## Ba6Tl5 (Immm)
r²SCAN results
formation energy from the elements: -0.49 eV/atom

## La6RhIr2 (C2/c)
r²SCAN results
formation energy from the elements: -0.63 eV/atom

## Cs4AgSb2Cl12 (R-3m)
r²SCAN+rVV10 results
formation energy from the elements: -1.65 eV/atom

## Ag2Au3Sn2 (C2/m)
r²SCAN results
formation energy from the elements: -0.01 eV/atom